DFT results

gas-phase formation of Ir(PH2)F5 and HF from IrF6 and PH3 by protonolysis | ωB97X-D3(BJ) | transition-state entropy at 298 K and 1 bar (relative to the separated reactants, quartet path, step 1 of 2): -96.9 J/(mol K) | zero-point contribution to the transition-state enthalpy (relative to the separated reactants, quartet path, step 1 of 2): -0.6 kJ/mol
bimolecular gas-phase exchange MoBr4 + SiH2Cl2 → MoHBr3 + SiHBrCl2 | ωB97X-D3(BJ) | transition-state entropy at 298 K and 1 bar (relative to the separated reactants, triplet path): -167.3 J/(mol K) | zero-point contribution to the transition-state enthalpy (relative to the separated reactants, triplet path): 3.1 kJ/mol